Calculated properties

formula & case & method & remark & result \\
\hline
interstitially incorporated C close to where the SiO2 film meets the 4H-SiC(11-20) substrate & 4H-SiC, 6.3 Å in from interface 2, coordinated by 1 C and 2 Si when charged +2 and by 1 C and 3 Si when charged -2 & hybrid DFT (HSE06) & one site in one model; this method missed its lab check & isotropic C-13 HFC of the atom with the most spin, q = -1 32.1 MHz \\
C substituting for O, with H added, near the a-HfO2/a-In3GaZn2O8 interface & 2.5 Å into the a-In3GaZn2O8 from interface 1 & hybrid DFT (HSE06) & one site in one model; this method missed its lab check & isotropic C-13 HFC of the atom with the most spin, q = 0 66.8 MHz \\
C on O's site with added H near the interface of amorphous Al2O3 on amorphous In3GaZn2O8 & 2.3 Å into the amorphous In3GaZn2O8 from interface 1 & hybrid DFT (HSE06) & one site in one model; this method missed its lab check & isotropic C-13 HFC of the atom with the most spin, q = 0 61.4 MHz \\
interstitially incorporated C close to where the Al2O3 film meets the 4H-SiC(0001) substrate & 0.6 Å into a-Al2O3 from interface 2 (C-face 4H-SiC(000-1)/Al2O3), coordinated by 1 C and 1 O in charge state +2, by 1 Al, 1 C and 1 O in charge state -4 & hybrid DFT (HSE06) & one site in one model; this method missed its lab check & isotropic C-13 HFC of the atom with the most spin, q = +1 328.8 MHz \\
C interstitial near the amorphous HfO2/amorphous InGaZn4O7 interface & 4.3 Å into the amorphous HfO2 from interface 1, bonded to 3 O at charge +4, bonded to 1 Hf + 2 O at charge +2 & hybrid DFT (HSE06) & one site in one model; this method missed its lab check & isotropic C-13 HFC of the atom with the most spin, q = +3 348.9 MHz \\